Compound  Theory  Result
R-3m BaTiF6(11-20) on Cmcm InI(010)  r²SCAN+rVV10  W_sep 0.233 J m⁻²; smallest cross-interface atomic separation 2.91 Å; interface dipole 0.141 eV
hexagonal Si3N4(0001)/HfS2(0001) junction  r²SCAN+rVV10 with HSE06 band edges  valence band offset ΔE_v (positive if lower in the substrate) 0.989 eV; conduction band offset ΔE_c (positive if lower in the substrate) 4.93 eV